## gas-phase dissociative ionization e⁻ + ScEtCl2 → ScEtCl + Cl⁺ + 2 e⁻
ωB97M-V//ωB97X-D3(BJ) results
remark: not checked against measurements
thermodynamic threshold energy at 0 K: 18.37 eV